When the recoil ejection of RuCl from the surface of pristine Ru(0001) after an uptake of 7.9 Cl atoms nm⁻² (kick along the outward normal to the group fragment of 1 Ru and 1 Cl as a whole with ligands that it shared with its neighbours, which has 9 Ru-Ru, 2 Ru-Cl and 2 Cl-Ru bonds to the surface and whose Ru lies 2.09 Å below the highest atom, 0.76 nm² cell at 0 K, one trajectory after a recoil of 10.08 eV) is calculated with r2SCAN molecular dynamics, the force pulling the fragment of 1 Ru and 1 Cl back (at 14.89 fs) is 2.42 eV/Å, the force pulling the fragment of 1 Ru and 1 Cl back (at 29.95 fs) is 3.66 eV/Å, the force pulling the fragment of 1 Ru and 1 Cl back (at 46.34 fs) is 2.61 eV/Å, the force pulling the fragment of 1 Ru and 1 Cl back (at 64.26 fs) is 1.47 eV/Å, the force pulling the fragment of 1 Ru and 1 Cl back (at 82.29 fs) is 1.38 eV/Å and the force pulling the fragment of 1 Ru and 1 Cl back (at 105.19 fs) is 1.34 eV/Å.